Computed values

We ran r²SCAN on aluminum monotelluride (AlTe) (#225) (-1.5% strain applied along the [001] axis) and found that its frequency of the lowest Γ-point optical mode (negative values denote imaginary frequencies) is 109.4 1/cm.

We ran r²SCAN on AlNb2W3 (P4/mmm) and found that its DOS near EF (about ±0.2 eV) is 0.682 states/eV per atom.